Simulation summary

Calculations on a near-interface V_O–F defect in the o-HfO<sub>2</sub>(100)/a-SiO<sub>2</sub> stack (0.3 Å into the orthorhombic HfO2 from interface 1) with HSE06 hybrid DFT (remark: one site in one model; shallow levels aren't counted) yield a stable charge across the gap of orthorhombic HfO2 of 1 e.